Compound  Case  Functional  Maximum Hirshfeld spin population on a single CO ligand  PMe3 Hirshfeld spin population
gaseous Fe(CO)4(PMe3)⁺  doublet, cation of: tetracarbonyl(trimethylphosphine)iron  ωB97X-D3(BJ)  0.05  0.01